compound & symmetry & observed & theory & E$_f$ [eV atom⁻¹] \\
\hline
SnCu$_2$Te$_3$ & Imm2, No. 44 & SnCu2Te3 (phase not stated): formation enthalpy = -118.7 kJ/mol (298 K, EMF) & r²SCAN & -0.2 \\